Simulation summary

1. monoclinic AsIn3NSb (space group Cm, #8), neutral vacancy on the indium sublattice (site 1 of 3), supercell size: 36 atoms: r2SCAN maximum atomic displacement in the host lattice 2.409 Å
2. Y2Sn3Sb (space group I41/amd), neutral Ne interstitial, 24-atom cell: r2SCAN maximum atomic displacement in the host lattice 1.376 Å
3. trigonal ordered InTe0.5Se0.5 (space group P-3m1, #164), neutral xenon at an interstitial site, supercell size: 32 atoms: r²SCAN+D3(BJ) maximum atomic displacement in the host lattice 2.481 Å
4. tetragonal In3Pd12Sb (space group P4/mmm, #123), neutral hydrogen at an interstitial site, supercell size: 32 atoms: r2SCAN maximum atomic displacement in the host lattice 0.060 Å